Crystal; Symmetry; System; Theory; Remark; Result; lab value
rutile tin dioxide; P4_2/mnm; [001] axis strained uniaxially by -1%; PBEsol on HSE06 bands with spin–orbit coupling; -; "directionally averaged electron mobility at room temperature 356.8 cm²/(V s); μn (∥ stress, 300 K) 457.4 cm²/(V s); mean electron mobility transverse to the applied stress at room temperature 306.6 cm²/(V s)"; unstrained SnO2 (P42/mnm): electron mobility = 240 cm²/(V s) (approximate)
Ga3BN2P2; P-4m2; -; vdW-DF-cx; -; hole effective mass (harmonic mean over directions) 0.255 mₑ; -
Nb2RuMo; Pmmm; -; r²SCAN; without LO-TO splitting; maximum zone-center phonon frequency (no LO-TO splitting) 270 cm-1; -
ZrCuIn; P6_3/mmc; cell parameters taken from ZrAuIn; HSE06; -; mean density of states in a window of roughly ±0.2 eV centred on EF 0.282 states/eV per atom; -
LaCu2Ga; R-3m; -; r²SCAN; -; formation energy per atom -0.36 eV per atom; -
ScGe2SbSe5; Cm; -; HSE06; -; "cell parameter a 12.70 Å; cell length b 5.632 Å; lattice parameter c 8.981 Å; crystallographic density Dx 5.136 g cm⁻³; mean nearest-neighbour (NN) spacing 2.587 Å; angle between the a and c axes of the conventional cell 134.6 deg"; -
VTa3CN3; P3m1; -; PBEsol; -; formation energy per atom -1.05 eV per atom; -
PtPd; P6_3/mmc; -; revTPSS; -; volume 14.8 Å³ per atom; -
MgZn4; I4/m; -; r²SCAN; -; "crystallographic density Dx 6.146 g cm⁻³; mean nearest-neighbour (NN) spacing 2.672 Å; cell parameter a 6.177 Å; lattice parameter c 4.048 Å; mean distance between the zinc site and the 12 closest atoms 2.794 Å"; -
MgY2HfO6; R-3; on the lattice of MgLa2HfO6; optB86b-vdW; -; calculated min. direct gap 4.214 eV; -
Pd7Cu; Fm-3m; -; PBEsol; -; bulk modulus B 200 GPa; -
Ta2NbSn2; P4/mbm; -; PBEsol; doubtful: the cell is unstable against strain in DFT; "elastic constant C11 84.45 GPa; elastic constant C12 272.4 GPa; elastic constant C13 130.2 GPa; elastic constant C33 205.0 GPa; elastic constant C44 105.7 GPa"; -